First-principles data

formula; space group; system; functional; remark; result
S3 Se1 Sn1 V1; P3m1, No. 156; -; PBE+D3(BJ); -; "a 3.516 Å; unit-cell parameter c 11.51 Å; calculated density 4.645 g cm⁻³; average nearest-neighbor distance 2.500 Å"
SnPtS2Se2; -; sheet, +2.4% biaxial strain in its plane; PBE; doubtful: the result may have an error that comes from the set-up or the analysis; CBM effective mass 0.51 mₑ
Pd4Co2Si3; Amm2; -; PBE; doubtful: it includes the strain energy of another functional's geometry; E_form -0.53 eV/atom
Al2 In1 N4 Sc1; P2/m, No. 10; -; LDA; -; calculated electronic band gap 1.78 eV
In1 N3 Sc2; I4/mmm, No. 139; -1.5% biaxial strain in the (001) plane, other dimensions held; mBJ; -; calculated electronic band gap 1.41 eV
As1 Mg2 P1 Sr1; P4mm, No. 99; -; r2SCAN; -; volume 27.1 Å³/atom
S1 Sn2 Te1; P4/mmm, No. 123; on the lattice of Pb2TeS; PET-OMat-S (machine-learned potential); -; "Voigt–Reuss–Hill shear modulus 18.83 GPa; VRH-averaged elastic modulus E 46.11 GPa; elastic stiffness constant C11 52.49 GPa; elastic stiffness constant C12 26.88 GPa; elastic stiffness constant C13 4.48 GPa; elastic stiffness constant C33 74.25 GPa"
N2 O3 Si3; Cmc2_1, No. 36; -; MACE-MPA-0 (machine-learned potential); -; volume 9.4 Å³/atom
Sn1 Te4 Zn3; P4/mmm, No. 123; -; PBE; -; lowest zone-centre optic mode frequency (negative when imaginary) -66.53 cm^-1
Cd6Te5Se; P31m; +1.6% biaxial strain in the (0001) plane; SevenNet-l3i5 (machine-learned potential); -; volume 36.0 Å³/atom
Ga3 P1 Sb2; P3m1, No. 156; -; PBEsol; -; volume 25.6 Å³/atom
WNbO4; Cmmm; on the lattice of WTiO4; PBE; -; "average nearest-neighbor distance 1.964 Å; average nearest-neighbor distance at the 6-coordinate Nb site 2.022 Å"